{"compound": "BaPbZr2O6", "space_group": "P4/mmm", "system": "+1% biaxial strain in the (001) plane, other dimensions held", "method": "LAK", "theoretical minimum direct band gap [eV]": 3.865}